DFT results

Crystal & System & Method & Remark & lg(k/s⁻¹) per bond from Eyring theory at 80 °C and c(etchant) = 1 mol/L \\
\hline
the aqueous oxidation of the Ge-Si bond of Ge(SiH3)(OH)2-SiH3 (a cluster model of SiGe) by HO2⁻ & 1 further explicit water, etchant at 1 mol/L, multistep oxidation & DLPNO-CCSD(T)/CBS//B3LYP-D4 plus ωB97M-V/SMD solvation & this method missed its lab check; the change with temperature is unreliable; with so few waters the separated reactants lie too high, so the etchant seems too reactive; ωB97M-V's barriers for Ge and SiGe are far above those from measured etch rates & 8.2 \\